Relaxed structures from a DFT study of a free-standing (211) film of 5 cation layers cut from antipolar orthorhombic (Pbca) HfO2; indexed on a 10.0 × 5.2 × 5.0 Å cell, with 3 HF taken up on each face per 89 Å² cell

They can include metastable forms, forms that only their symmetry keeps from distorting, and reference structures, such as a clean host or a free molecule. Many lattices were held, and may come from another functional. Learned potentials proposed many of the starting structures, and made any amorphous part.

A film (6 F, 6 H, 40 Hf and 80 O atoms), relaxed in r2SCAN+rVV10:
132
Lattice="7.2538 0 0 0.2457 12.3323 0 0 0 29.7" pbc="T T F"
F 5.208 10.823 6.99
F 0.609 8.005 7.099
H 5.125 9.048 7.086
F 6.46 2.768 7.426
H 4.828 3.01 7.413
H 1.77 9.079 7.36
O 5.106 8.29 7.702
O 4.066 3.375 7.918
O 2.42 9.566 7.929
O 3.281 6.164 8.131
O 7.019 0.131 8.241
O 3.38 12.303 8.333
O 6.928 5.782 8.36
Hf 6.879 7.99 8.829
O 7.052 10.018 8.814
Hf 5.437 11.424 8.835
O 1.47 3.222 8.885
Hf 4.992 5.127 8.881
Hf 1.557 11.284 8.852
Hf 1.598 5.286 9.033
Hf 3.137 1.852 9.083
Hf 3.498 8.123 9.063
Hf 7.019 1.981 9.17
O 5.059 1.168 9.507
O 1.581 7.396 9.584
O 5.214 7.001 9.831
O 4.255 9.982 9.834
O 1.451 0.873 9.917
O 5.978 3.744 10.003
O 3.333 4.837 10.231
O 1.646 10.53 10.695
O 0.711 5.43 10.94
O 6.186 11.624 10.943
O 7.006 8.362 11
O 3.389 2.248 11.096
O 3.401 8.012 11.224
O 6.979 1.907 11.359
Hf 1.473 7.238 11.748
O 3.537 12.169 11.709
Hf 5.037 0.999 11.754
Hf 3.397 10.144 11.804
Hf 6.847 3.985 11.896
Hf 1.643 1.173 12.009
Hf 5.362 7.385 11.952
Hf 7.247 10.29 12.026
Hf 3.498 4.132 12.117
O 5.213 5.361 12.147
O 1.533 3.268 12.482
O 5.334 9.498 12.522
O 5.145 2.91 12.779
O 1.742 9.128 12.772
O 2.526 5.893 12.886
O 0.824 12.039 12.901
O 7.087 7.05 13.129
O 5.171 0.24 13.635
O 2.491 1.427 13.909
O 4.39 7.607 13.862
O 3.508 10.527 13.935
O 7.115 4.381 14.012
O 7.141 10.13 14.195
O 3.467 4.029 14.313
O 7.05 1.941 14.622
Hf 1.508 3.168 14.696
Hf 5.213 9.364 14.682
Hf 3.347 6.13 14.808
Hf 7.128 12.248 14.823
Hf 5.397 3.305 14.891
Hf 1.861 9.519 14.876
Hf 3.531 0.071 15.018
Hf 7.236 6.266 15.004
O 1.694 7.493 15.078
O 5.276 5.405 15.387
O 1.848 11.637 15.505
O 1.628 5.053 15.688
O 4.353 1.828 15.838
O 6.253 8.007 15.791
O 5.481 11.24 15.765
O 3.573 9.195 16.065
O 1.657 2.384 16.571
O 6.217 3.541 16.814
O 0.912 9.728 16.799
O 7.002 0.307 16.928
O 3.599 6.525 16.921
O 7.21 6.167 17.218
O 3.656 12.27 17.177
O 3.53 4.074 17.553
Hf 5.245 5.302 17.583
Hf 3.381 2.049 17.748
Hf 7.101 8.261 17.69
Hf 1.743 11.477 17.674
Hf 1.896 5.45 17.804
Hf 3.706 8.436 17.945
Hf 5.592 11.622 17.896
Hf 7.271 2.196 17.951
O 5.453 9.598 17.99
O 1.764 7.527 18.34
O 5.342 1.423 18.475
O 5.354 7.187 18.604
O 1.738 1.072 18.7
O 0.778 4.005 18.759
O 2.804 10.143 18.756
O 7.344 11.236 19.004
O 5.41 4.599 19.469
O 2.765 5.69 19.697
O 7.293 8.562 19.782
O 3.529 2.434 19.869
O 4.735 11.785 19.865
O 7.162 2.039 20.115
O 3.684 8.267 20.192
Hf 1.724 7.454 20.529
Hf 5.245 1.312 20.637
Hf 5.606 7.583 20.617
Hf 7.146 4.149 20.667
Hf 3.752 4.309 20.819
O 7.273 6.213 20.815
Hf 7.432 10.483 20.847
Hf 1.865 1.445 20.871
Hf 3.552 10.343 20.865
O 1.938 11.75 20.886
O 1.816 3.653 21.34
O 5.61 9.464 21.367
O 1.724 9.304 21.458
O 5.463 3.271 21.569
O 4.677 6.06 21.781
O 6.569 12.201 21.771
O 3.637 1.144 21.997
H 6.973 0.356 22.339
H 3.915 6.426 22.286
F 2.283 6.668 22.274
H 3.619 0.386 22.614
F 0.88 1.43 22.601
F 3.781 10.942 22.71

A film (6 F, 6 H, 40 Hf and 80 O atoms), relaxed in r2SCAN+rVV10:
132
Lattice="7.2538 0 0 0.2457 12.3323 0 0 0 29.9" pbc="T T F"
F 5.198 10.81 6.981
F 0.602 7.993 7.094
H 5.114 9.036 7.076
F 6.45 2.753 7.41
H 4.82 3.002 7.401
H 1.76 9.068 7.353
O 5.096 8.278 7.692
O 4.058 3.367 7.905
O 2.41 9.556 7.921
O 3.269 6.156 8.121
O 7.008 0.119 8.232
O 6.916 5.773 8.347
O 3.369 12.293 8.319
Hf 6.868 7.98 8.821
O 7.041 10.006 8.805
Hf 1.547 11.273 8.844
Hf 5.426 11.412 8.825
O 1.46 3.213 8.866
Hf 4.98 5.119 8.869
Hf 1.586 5.278 9.022
Hf 3.126 1.843 9.066
Hf 3.488 8.114 9.055
Hf 7.01 1.972 9.155
O 5.048 1.157 9.493
O 1.571 7.387 9.578
O 5.204 6.992 9.823
O 4.243 9.972 9.826
O 1.441 0.865 9.903
O 5.969 3.735 9.988
O 3.322 4.827 10.219
O 1.635 10.518 10.688
O 0.701 5.421 10.931
O 6.174 11.612 10.933
O 6.995 8.352 10.993
O 3.377 2.238 11.079
O 3.39 8.002 11.218
O 6.969 1.898 11.344
Hf 5.025 0.99 11.735
Hf 1.461 7.23 11.743
O 3.524 12.159 11.699
Hf 3.387 10.133 11.8
Hf 6.836 3.976 11.882
Hf 5.351 7.376 11.947
Hf 1.633 1.166 11.995
Hf 7.234 10.276 12.019
Hf 3.488 4.123 12.103
O 5.202 5.351 12.135
O 1.522 3.261 12.468
O 5.321 9.487 12.518
O 5.134 2.9 12.763
O 1.733 9.118 12.769
O 2.517 5.884 12.878
O 0.812 12.029 12.885
O 7.076 7.044 13.126
O 5.16 0.228 13.614
O 2.484 1.422 13.889
O 4.381 7.594 13.859
O 3.498 10.512 13.934
O 7.103 4.379 13.997
O 7.131 10.117 14.188
O 3.458 4.021 14.298
O 7.04 1.934 14.602
Hf 1.497 3.165 14.68
Hf 5.2 9.348 14.685
Hf 3.331 6.115 14.801
Hf 7.114 12.24 14.793
Hf 5.389 3.304 14.875
Hf 1.852 9.503 14.88
Hf 3.522 0.065 14.995
Hf 7.225 6.258 15.004
O 1.683 7.482 15.074
O 5.261 5.404 15.383
O 1.835 11.631 15.481
O 1.618 5.043 15.684
O 5.474 11.236 15.749
O 4.358 1.817 15.817
O 6.243 8.002 15.803
O 3.561 9.172 16.071
O 1.661 2.341 16.534
O 6.233 3.548 16.779
O 0.891 9.735 16.809
O 7.002 0.29 16.906
O 3.587 6.515 16.923
O 3.645 12.258 17.148
O 7.211 6.161 17.212
O 3.517 4.07 17.526
Hf 5.248 5.301 17.583
Hf 1.716 11.499 17.623
Hf 3.384 2.05 17.721
Hf 7.089 8.249 17.714
Hf 1.884 5.46 17.826
Hf 7.273 2.195 17.91
Hf 5.59 11.627 17.872
Hf 3.721 8.362 17.953
O 5.43 9.607 18.001
O 5.354 1.449 18.428
O 1.75 7.549 18.371
O 5.373 7.171 18.63
O 1.74 1.058 18.682
O 0.814 3.95 18.718
O 2.815 10.148 18.713
O 7.342 11.286 19.037
O 5.396 4.486 19.409
O 2.777 5.691 19.686
O 3.528 2.416 19.848
O 7.272 8.659 19.782
O 4.668 11.894 19.79
O 7.174 2.013 20.094
O 3.673 8.241 20.174
O 7.304 6.134 20.483
Hf 5.259 1.341 20.601
Hf 7.153 4.138 20.613
Hf 1.66 7.468 20.612
Hf 3.514 10.343 20.599
Hf 5.655 7.664 20.723
Hf 1.869 1.465 20.833
Hf 3.758 4.311 20.776
Hf 7.421 10.498 20.87
O 1.984 11.758 20.941
O 1.818 3.633 21.313
O 5.43 9.709 21.258
O 1.81 9.38 21.43
O 5.475 3.263 21.555
O 4.719 6.028 21.726
O 6.563 12.237 21.778
O 3.65 1.173 21.995
F 7.042 7.901 22.202
H 6.991 0.408 22.307
H 3.968 6.377 22.256
F 2.311 6.597 22.272
F 0.927 1.417 22.604
H 3.657 0.915 22.919

A film (6 F, 6 H, 40 Hf and 80 O atoms), relaxed in r2SCAN+rVV10:
132
Lattice="7.2538 0 0 0.2457 12.3323 0 0 0 29.7" pbc="T T F"
F 5.055 10.635 7.021
H 5.224 8.994 7.164
H 3.221 9.954 7.286
F 6.391 2.993 7.449
H 4.648 3.067 7.351
F 1.578 1.632 7.503
O 5.167 8.179 7.706
O 2.527 9.55 7.842
O 3.942 3.416 7.931
O 3.266 6.171 8.12
O 6.922 0.034 8.221
O 6.964 5.905 8.303
O 3.432 12.098 8.441
O 7.103 9.893 8.682
Hf 4.986 5.105 8.841
Hf 1.517 11.239 8.817
Hf 5.409 11.397 8.854
Hf 3.028 1.772 8.96
Hf 7.047 1.954 9.03
Hf 6.828 7.942 9.012
Hf 1.597 5.294 9.077
Hf 3.505 8.084 9.072
O 1.388 3.318 9.252
O 5.033 1.183 9.42
O 1.562 7.465 9.545
O 1.411 0.767 9.898
O 5.195 6.949 9.878
O 4.365 9.854 9.874
O 5.933 3.782 9.986
O 3.352 4.932 10.247
O 1.641 10.445 10.641
O 0.65 5.518 10.942
O 6.178 11.596 10.886
O 3.36 2.24 11.027
O 6.966 8.357 11.03
O 3.38 7.98 11.24
O 6.961 1.895 11.269
Hf 5.021 1.014 11.668
O 3.528 12.149 11.664
Hf 6.843 3.967 11.836
Hf 1.471 7.244 11.787
Hf 3.404 10.135 11.788
Hf 1.629 1.185 11.942
Hf 5.325 7.353 12.004
Hf 7.24 10.302 12.031
Hf 3.492 4.105 12.076
O 5.206 5.343 12.192
O 1.517 3.271 12.442
O 5.331 9.497 12.537
O 5.145 2.89 12.729
O 1.727 9.141 12.763
O 2.503 5.878 12.881
O 0.817 12.04 12.853
O 7.072 7.079 13.151
O 5.168 0.239 13.574
O 2.477 1.426 13.86
O 4.358 7.612 13.869
O 3.5 10.523 13.916
O 7.115 4.381 13.98
O 7.141 10.138 14.187
O 3.463 4.014 14.275
O 7.044 1.944 14.586
Hf 1.502 3.163 14.659
Hf 5.21 9.373 14.682
Hf 5.397 3.305 14.85
Hf 3.336 6.109 14.798
Hf 7.118 12.256 14.785
Hf 1.858 9.519 14.868
Hf 3.524 0.08 14.968
Hf 7.233 6.253 14.998
O 1.69 7.488 15.065
O 5.268 5.4 15.366
O 1.841 11.644 15.473
O 1.628 5.042 15.672
O 5.473 11.252 15.731
O 4.35 1.83 15.798
O 6.244 8.003 15.778
O 3.565 9.206 16.055
O 1.652 2.381 16.537
O 6.211 3.539 16.781
O 0.906 9.73 16.78
O 6.995 0.308 16.895
O 3.595 6.524 16.903
O 3.651 12.273 17.142
O 7.207 6.163 17.201
O 3.525 4.074 17.531
Hf 5.24 5.298 17.562
Hf 1.739 11.482 17.643
Hf 3.377 2.047 17.714
Hf 7.096 8.261 17.671
Hf 1.893 5.449 17.789
Hf 7.266 2.197 17.92
Hf 3.702 8.436 17.928
Hf 5.586 11.627 17.865
O 5.45 9.6 17.964
O 1.76 7.528 18.322
O 5.337 1.424 18.445
O 5.351 7.187 18.585
O 1.733 1.074 18.67
O 0.773 4.003 18.734
O 2.799 10.148 18.733
O 7.338 11.242 18.976
O 5.406 4.596 19.446
O 2.759 5.69 19.679
O 3.524 2.434 19.84
O 7.287 8.562 19.762
O 4.729 11.788 19.836
O 7.156 2.039 20.087
O 3.678 8.268 20.17
Hf 1.718 7.455 20.512
Hf 5.24 1.311 20.608
Hf 7.141 4.148 20.644
Hf 5.601 7.583 20.597
Hf 1.86 1.446 20.843
Hf 3.748 4.305 20.797
O 7.268 6.213 20.795
Hf 3.547 10.346 20.837
Hf 7.427 10.487 20.819
O 1.932 11.752 20.859
O 1.811 3.652 21.316
O 5.603 9.468 21.34
O 1.719 9.308 21.434
O 5.459 3.27 21.546
O 6.564 12.203 21.745
O 4.67 6.06 21.76
O 3.632 1.148 21.969
H 6.968 0.358 22.312
H 3.907 6.425 22.264
F 2.277 6.675 22.258
H 3.613 0.39 22.586
F 0.877 1.43 22.574
F 3.777 10.951 22.679

A film (6 F, 6 H, 40 Hf and 80 O atoms), relaxed in r2SCAN+rVV10:
132
Lattice="7.2538 0 0 0.2457 12.3323 0 0 0 30" pbc="T T F"
H 6.657 3.495 6.98
F 5.04 10.635 7.195
H 5.242 8.997 7.355
H 3.198 9.927 7.482
F 1.478 1.763 7.689
O 6.182 3.356 7.805
O 5.192 8.17 7.878
O 2.514 9.515 8.042
F 3.689 3.473 8.276
O 3.334 6.123 8.283
O 6.891 0.059 8.401
O 7.02 5.915 8.457
O 3.377 12.097 8.585
Hf 5.086 5.038 8.929
O 7.083 9.894 8.851
Hf 1.478 11.215 9
Hf 5.381 11.398 9.027
Hf 2.957 1.741 9.169
Hf 6.973 1.989 9.228
Hf 6.851 7.92 9.189
Hf 3.54 8.036 9.25
Hf 1.654 5.272 9.288
O 1.301 3.319 9.54
O 4.974 1.185 9.589
O 1.591 7.44 9.718
O 5.237 6.894 10.039
O 4.359 9.845 10.04
O 1.373 0.758 10.07
O 5.802 3.777 10.258
O 3.315 4.987 10.475
O 1.631 10.436 10.821
O 0.608 5.533 11.124
O 6.165 11.593 11.054
O 3.333 2.233 11.206
O 6.976 8.353 11.199
O 6.932 1.89 11.435
O 3.401 7.964 11.413
O 3.507 12.139 11.829
Hf 4.999 1.007 11.851
Hf 6.835 3.976 12.028
Hf 1.48 7.232 11.968
Hf 3.405 10.12 11.961
Hf 1.607 1.183 12.122
Hf 5.335 7.338 12.177
Hf 7.232 10.291 12.208
Hf 3.492 4.107 12.252
O 5.197 5.343 12.428
O 1.505 3.265 12.62
O 5.331 9.486 12.712
O 5.134 2.873 12.915
O 1.732 9.13 12.938
O 0.803 12.032 13.023
O 2.483 5.871 13.079
O 7.076 7.09 13.336
O 5.159 0.21 13.736
O 2.476 1.416 14.022
O 4.355 7.609 14.052
O 3.5 10.506 14.094
O 7.107 4.382 14.152
O 7.142 10.123 14.366
O 3.456 4.01 14.454
O 7.036 1.935 14.741
Hf 1.496 3.166 14.82
Hf 5.21 9.356 14.872
Hf 7.109 12.249 14.95
Hf 5.39 3.317 15.015
Hf 3.336 6.103 14.986
Hf 3.516 0.063 15.129
Hf 1.863 9.503 15.051
Hf 7.23 6.253 15.181
O 1.689 7.484 15.26
O 5.269 5.409 15.547
O 1.829 11.629 15.635
O 1.618 5.037 15.849
O 4.371 1.811 15.95
O 5.472 11.246 15.906
O 6.249 8.003 15.979
O 3.567 9.21 16.265
O 1.65 2.329 16.665
O 6.243 3.548 16.922
O 0.915 9.72 16.978
O 6.994 0.29 17.063
O 3.591 6.546 17.086
O 3.641 12.266 17.289
O 7.221 6.154 17.381
O 3.529 4.076 17.573
Hf 5.233 5.312 17.749
Hf 3.39 2.081 17.824
Hf 1.74 11.461 17.793
Hf 7.119 8.237 17.879
Hf 7.246 2.187 18.033
Hf 1.89 5.444 17.973
Hf 5.567 11.632 18.04
Hf 3.727 8.413 18.149
O 5.464 9.613 18.172
O 5.325 1.455 18.588
O 1.794 7.529 18.566
O 1.749 1.067 18.802
O 5.393 7.187 18.794
O 0.865 3.886 18.877
O 2.807 10.159 18.947
O 7.341 11.317 19.18
O 5.411 4.432 19.525
O 2.924 5.643 19.743
O 7.353 8.662 19.931
O 3.489 2.525 19.962
O 4.612 11.907 19.961
O 7.135 1.98 20.283
O 3.752 8.235 20.411
O 0.171 6.1 20.46
Hf 7.072 4.147 20.713
Hf 5.186 1.384 20.751
Hf 1.875 1.499 20.812
Hf 1.754 7.431 20.773
Hf 5.769 7.679 20.832
Hf 3.591 10.354 20.974
Hf 0.24 10.537 21.001
Hf 3.64 4.382 21.072
O 1.889 11.858 21.15
O 5.596 9.655 21.417
O 1.706 3.504 21.544
O 1.835 9.361 21.6
O 5.392 3.297 21.719
F 5.037 5.946 21.724
O 6.458 12.237 21.959
O 3.534 1.25 22.123
O 2.544 6.063 22.196
F 7.248 7.655 22.312
H 5.774 11.825 22.519
H 3.484 0.423 22.646
F 3.931 11.117 22.806
H 2.068 5.924 23.02

A film (6 F, 6 H, 40 Hf and 80 O atoms), relaxed in r2SCAN+rVV10:
132
Lattice="7.2538 0 0 0.2457 12.3323 0 0 0 30.1" pbc="T T F"
H 6.673 3.507 7.005
F 5.053 10.644 7.216
H 5.255 9.006 7.378
H 3.209 9.934 7.503
F 1.491 1.77 7.71
O 6.196 3.365 7.828
O 5.204 8.178 7.9
O 2.525 9.523 8.064
F 3.703 3.481 8.3
O 3.347 6.13 8.307
O 6.904 0.068 8.424
O 7.033 5.923 8.481
O 3.389 12.106 8.606
O 7.094 9.902 8.875
Hf 5.1 5.045 8.954
Hf 1.49 11.223 9.021
Hf 5.393 11.406 9.049
Hf 2.969 1.749 9.19
Hf 6.863 7.928 9.21
Hf 6.986 1.998 9.251
Hf 1.668 5.28 9.313
Hf 3.552 8.045 9.272
O 4.986 1.194 9.612
O 1.316 3.326 9.561
O 1.603 7.448 9.741
O 1.385 0.766 10.093
O 5.249 6.902 10.061
O 4.37 9.854 10.062
O 5.817 3.785 10.283
O 3.329 4.993 10.5
O 1.643 10.444 10.843
O 0.621 5.54 11.148
O 6.175 11.603 11.077
O 3.345 2.242 11.229
O 6.99 8.36 11.222
O 3.413 7.972 11.435
O 6.946 1.9 11.459
Hf 5.011 1.018 11.871
O 3.52 12.149 11.851
Hf 1.491 7.241 11.991
Hf 3.416 10.129 11.984
Hf 1.62 1.194 12.146
Hf 6.848 3.984 12.057
Hf 5.349 7.343 12.198
Hf 7.243 10.299 12.227
Hf 3.505 4.113 12.277
O 5.209 5.349 12.452
O 1.517 3.274 12.648
O 5.341 9.493 12.73
O 5.148 2.881 12.941
O 1.744 9.138 12.961
O 0.814 12.042 13.043
O 2.495 5.876 13.1
O 7.089 7.095 13.359
O 5.171 0.227 13.759
O 2.489 1.426 14.046
O 4.368 7.611 14.068
O 3.51 10.518 14.115
O 7.122 4.389 14.182
O 7.151 10.132 14.381
O 3.469 4.016 14.482
O 7.053 1.943 14.771
Hf 1.512 3.173 14.855
Hf 5.217 9.363 14.885
Hf 5.404 3.316 15.047
Hf 3.344 6.107 15.001
Hf 7.121 12.257 14.963
Hf 1.87 9.512 15.075
Hf 3.533 0.08 15.154
Hf 7.243 6.259 15.207
O 1.7 7.49 15.278
O 5.275 5.411 15.573
O 1.845 11.647 15.652
O 1.635 5.044 15.88
O 5.485 11.255 15.921
O 4.376 1.823 15.985
O 6.252 8.01 15.997
O 3.574 9.196 16.266
O 1.676 2.344 16.707
O 6.248 3.555 16.956
O 0.905 9.748 16.993
O 7.015 0.301 17.079
O 3.603 6.526 17.113
O 3.659 12.269 17.318
O 7.226 6.169 17.404
O 3.532 4.078 17.706
Hf 5.262 5.309 17.768
Hf 1.732 11.513 17.797
Hf 3.4 2.058 17.894
Hf 7.105 8.26 17.901
Hf 1.9 5.47 18.016
Hf 5.603 11.639 18.047
Hf 7.287 2.204 18.085
Hf 3.736 8.374 18.141
O 5.447 9.62 18.182
O 5.368 1.459 18.603
O 1.766 7.561 18.558
O 5.388 7.183 18.817
O 1.756 1.068 18.858
O 0.831 3.956 18.897
O 2.829 10.163 18.894
O 7.357 11.302 19.213
O 5.413 4.492 19.591
O 2.796 5.701 19.871
O 3.544 2.427 20.023
O 7.286 8.672 19.965
O 4.683 11.905 19.967
O 7.189 2.023 20.27
O 3.687 8.254 20.358
O 7.322 6.142 20.657
Hf 5.275 1.352 20.775
Hf 7.17 4.146 20.792
Hf 1.674 7.48 20.798
Hf 3.528 10.357 20.78
Hf 5.67 7.675 20.905
Hf 1.884 1.476 21.008
Hf 3.776 4.318 20.958
Hf 7.437 10.513 21.046
O 1.999 11.77 21.121
O 5.446 9.72 21.44
O 1.835 3.642 21.493
O 1.824 9.394 21.611
O 5.492 3.271 21.735
O 4.738 6.038 21.906
O 6.578 12.25 21.957
O 3.666 1.184 22.17
H 3.987 6.386 22.436
F 7.067 7.903 22.377
H 7.006 0.422 22.484
F 2.33 6.608 22.456
F 0.943 1.429 22.78
H 3.673 0.929 23.095

A film (6 F, 6 H, 40 Hf and 80 O atoms), relaxed in r2SCAN+rVV10:
132
Lattice="7.2538 0 0 0.2457 12.3323 0 0 0 29.8" pbc="T T F"
H 6.659 3.501 6.987
F 5.04 10.638 7.204
H 5.243 9.002 7.366
H 3.198 9.931 7.491
F 1.48 1.765 7.695
O 6.185 3.361 7.811
O 5.192 8.174 7.888
O 2.514 9.519 8.052
F 3.691 3.477 8.282
O 3.335 6.127 8.291
O 6.891 0.063 8.41
O 7.021 5.92 8.466
O 3.377 12.102 8.594
Hf 5.087 5.042 8.937
O 7.083 9.898 8.86
Hf 1.478 11.219 9.008
Hf 5.381 11.403 9.036
Hf 2.957 1.746 9.176
Hf 6.973 1.994 9.235
Hf 6.852 7.925 9.199
Hf 1.655 5.277 9.296
Hf 3.54 8.04 9.26
O 1.303 3.324 9.545
O 4.975 1.19 9.598
O 1.592 7.444 9.727
O 5.237 6.898 10.049
O 4.359 9.849 10.049
O 1.373 0.763 10.078
O 5.805 3.781 10.265
O 3.317 4.99 10.484
O 1.631 10.44 10.829
O 0.609 5.536 11.133
O 6.163 11.598 11.063
O 3.332 2.238 11.215
O 6.978 8.356 11.21
O 6.933 1.896 11.444
O 3.402 7.967 11.423
O 3.507 12.144 11.839
Hf 4.999 1.013 11.859
Hf 6.835 3.981 12.037
Hf 1.48 7.236 11.979
Hf 3.405 10.124 11.97
Hf 1.607 1.189 12.131
Hf 5.336 7.342 12.188
Hf 7.23 10.295 12.216
Hf 3.493 4.113 12.262
O 5.198 5.346 12.437
O 1.504 3.272 12.631
O 5.329 9.487 12.721
O 5.134 2.879 12.926
O 1.732 9.134 12.947
O 0.803 12.037 13.029
O 2.483 5.874 13.091
O 7.077 7.091 13.346
O 5.161 0.217 13.741
O 2.475 1.423 14.031
O 4.354 7.608 14.061
O 3.5 10.508 14.102
O 7.106 4.389 14.165
O 7.14 10.126 14.371
O 3.458 4.016 14.468
O 7.038 1.943 14.757
Hf 1.497 3.175 14.83
Hf 5.207 9.357 14.883
Hf 5.394 3.324 15.025
Hf 3.331 6.108 15.001
Hf 7.11 12.252 14.955
Hf 3.515 0.064 15.13
Hf 1.86 9.506 15.061
Hf 7.231 6.26 15.196
O 1.689 7.486 15.269
O 5.265 5.414 15.566
O 1.83 11.631 15.637
O 1.617 5.042 15.868
O 5.472 11.251 15.908
O 4.373 1.816 15.952
O 6.247 8.003 15.986
O 3.56 9.206 16.272
O 1.658 2.345 16.676
O 6.226 3.55 16.948
O 0.903 9.726 16.983
O 7 0.291 17.062
O 3.586 6.542 17.114
O 3.643 12.267 17.286
O 7.212 6.159 17.402
O 3.524 4.087 17.641
Hf 3.405 2.075 17.822
Hf 5.237 5.325 17.761
Hf 1.736 11.465 17.796
Hf 7.101 8.248 17.897
Hf 7.259 2.186 18.041
Hf 1.887 5.464 18.007
Hf 5.569 11.632 18.04
Hf 3.709 8.42 18.172
O 5.448 9.619 18.168
O 5.349 1.452 18.589
O 1.769 7.538 18.569
O 1.765 1.075 18.8
O 5.371 7.194 18.811
O 0.827 3.911 18.89
O 2.796 10.172 18.949
O 7.334 11.325 19.189
O 5.379 4.497 19.587
O 2.801 5.65 19.851
O 7.318 8.667 19.939
O 3.535 2.483 19.952
O 4.609 11.912 19.955
O 7.168 1.967 20.285
O 3.696 8.252 20.415
O 7.345 6.113 20.58
Hf 5.225 1.347 20.757
Hf 1.903 1.491 20.817
Hf 7.134 4.137 20.756
Hf 1.682 7.481 20.808
Hf 5.701 7.661 20.875
Hf 3.746 4.324 20.993
Hf 3.566 10.371 20.98
Hf 7.458 10.529 21.013
O 1.873 11.874 21.151
O 5.543 9.669 21.39
O 1.767 3.527 21.527
O 1.807 9.401 21.615
O 5.466 3.26 21.712
O 4.79 6.015 21.902
O 6.447 12.215 21.988
O 3.563 1.255 22.125
F 7.154 7.798 22.33
F 2.341 6.443 22.386
H 4.085 6.362 22.484
H 5.754 11.812 22.545
H 3.506 0.441 22.669
F 3.922 11.131 22.813
